According to r²SCAN, Ba8Sr7Eu(O2)16 (P1) has a volume of 16 A^3/atom.

According to r²SCAN, RbHfAsS (Pmmn) has a volume of 31 A^3/atom.